Crystal  Functional  Remark  log10(kf/s⁻¹) at 200 °C  log10(kf/s⁻¹) at 300 °C  log10(kf/s⁻¹) at 400 °C  log10 of the reverse rate constant in s⁻¹ at 300 °C, per site at unit coverages
the reaction CH2C(C)C(C)CHCHCC* → CH2C(C)C(C)CHCHC* + C* on Ru(0001)  harmonic transition-state theory on optB88-vdW//rev-vdW-DF2  the same calculation in rev-vdW-DF2 missed its lab check on barriers  2.3  4.1  5.4  -1.0